DFT results

When triclinic nickel iron tantalum oxide (NiFe₂TaO₆) (P1, #1) is calculated with r²SCAN, the magnetic moment is 0.70 μ_B/atom. When orthorhombic B1 H5 Na2 (Pmc2₁, #26) is calculated with PBEsol, quasi-harmonic to first order, the mean linear thermal expansivity at 300 K calculated with the PBEsol functional is 60.7 ppm/°C and the average Grüneisen parameter at 300 K (PBEsol) is 1.26. We ran PBE on ZrTaSi (I4/mmm) and found that its crystallographic density Dx is 9.10 g/cm³, its energy above the convex hull of competing phases is -22 meV atom⁻¹, its cohesive energy is 7.01 eV/atom and its density of states at the Fermi level is 0.50 per eV per atom. We ran r²SCAN on Rh3IrBiSb3 (Pm) and found that its bulk modulus B0 is 141 GPa. We ran r²SCAN+U on rhombohedral indium molybdenum fluoride (InMoF₆) (R3̄, #148) and found that its calculated Eg (direct) is 3.40 eV. We ran r²SCAN on RbAg(CN)2 (I4/mcm) and found that its magnetic moment is 0.00 μ_B/atom. We ran r²SCAN+rVV10 on hexagonal protactinium iodide (PaI₃) (P6₃/mmc, #194) and found that its maximum magnetic moment on an individual atom is 1.61 μ_B, its μ_0M_s is 0.00 T and its energy change from FM to the most stable non-FM ordering is -4 meV per magnetic atom. We ran r²SCAN+U on triclinic calcium manganese scandium oxide (Ca₄Mn₄ScO₁₁) (P1, #1) and found that its mean atomic volume is 11.7 Å³/atom. We ran r²SCAN on hexagonal vanadium manganese antimonide (V₂MnSb₃) (P6₃/mmc, #194) and found that its maximum magnetic moment on an individual atom is 3.51 μ_B, its μ_0M_s is 0.00 T, its unsigned degree of spin polarisation at EF is 0.0 % and its energy change from FM to the most stable non-FM ordering is -23 meV per magnetic atom. When La2BCO2 (I4mm) is calculated with r²SCAN, the crystallographic density Dx is 5.20 g/cm³, the energy above the convex hull of competing phases is 580 meV atom⁻¹ and the cohesive energy is 6.25 eV/atom. We ran r²SCAN on tetragonal barium hafnium rhenium oxide (Ba₃HfRe₂O₉) (P4/mmm, #123) and found that its magnetic moment is 0.33 μ_B/atom. We ran HSE06 on orthorhombic copper gallium selenide (CuGaSe₂) (Pmc2₁, #26) and found that its formation energy is -0.62 eV/atom. Experiment gives CuGaSe2 (I-42d) a formation enthalpy of -316.6 kJ/mol. When cubic C2 Mn1 N2 (P4̄3m, #215) is calculated with r²SCAN+rVV10, the magnetic moment is 0.00 μ_B/atom. We ran r²SCAN+rVV10 on rhombohedral Cr1 Si1 Te3 (R3̄, #148) and found that its crystallographic density Dx is 5.50 g/cm³, its energy above the convex hull of competing phases is -63 meV atom⁻¹ and its cohesive energy is 3.54 eV/atom. In experiments on it, the density is 5.621 g/cm³ (hexagonal, calculated from X-ray cell). We ran r²SCAN+rVV10 on triclinic Cl2 Pd1 S1 (P1̄, #2) and found that its formation energy is -0.53 eV/atom. We ran r²SCAN+U on Ni5W2O12 (P-31m) and found that its crystallographic density Dx is 7.11 g/cm³.